ThIrGe₃ (I4mm, tetragonal) | r2SCAN+rVV10 | net magnetic moment μ 0.00 μB/atom